In₇GaP₈ [F-43m, No. 216], (311) facet
functional: r2SCAN+rVV10
surface energy: 1.02 J/m2

Ti₄Al₂CN [P-3m1, No. 164]
functional: DFT-r2SCAN
phonon-limited resistivity at 300 K along the best direction in r2SCAN, with any correction for spin-orbit coupling: 26.42 μΩ cm

Mg₂Ni₃O₈ [C2/m, No. 12]
functional: r2SCAN+U
formation energy: -1.46 eV/atom

HgCdS2 [P3m1]
functional: a photodiode's simulation (drift-diffusion, with HSE06's gap and AMSET on r2SCAN's bands)
bandwidth-efficiency product: 37.62 GHz
saturation current density: 2730.9 A/cm²
quantum efficiency at 580 nm: 99 %